crystal & system & theory & remark & E$_{t}$ − E$_{v}$ (+1/0), 4H-SiC [eV] \\
\hline
missing O atom near the SiO$_{2}$-on-4H-SiC interface on the polar faces (model 3) & 5.3 Å into the amorphous SiO$_{2}$ from interface 1, the Si face (0001) of 4H-SiC against SiO$_{2}$, site bonded to 2 Si & HISS & one site in one model; a metastable level in HSE06; the same calculation in HSE06 missed its lab check & 0.36 \\